DFT results

Q: What does DFT-r2SCAN give for the (10-11) surface of ThAu2Sn (space group P63/mmc)?
A: The surface energy is 1.17 J/m2.